First-principles data

Au3Ag (Cmmm, orthorhombic), neutral vacancy on the silver sublattice, supercell of 32 atoms, under gold-rich conditions / DFT-HSE06 (remark: doubtful: it includes the strain energy of another functional's geometry) / formation energy 0.54 eV
CaIn2TiO6 (R3, rhombohedral), neutral titanium on the indium site (site 1 of 2), 40-atom supercell, referenced to the pure elements / DFT-r2SCAN / formation energy -3.39 eV
InGa5N5As (Cm), neutral Cu interstitial, 36-atom cell, from the pure elements / DFT (LDA) (remark: doubtful: it includes the strain energy of another functional's geometry) / formation energy 2.24 eV
WRuCo2 (P4/mmm), neutral Ru vacancy, 32-atom cell, from the pure elements / DFT-r2SCAN / formation energy 2.39 eV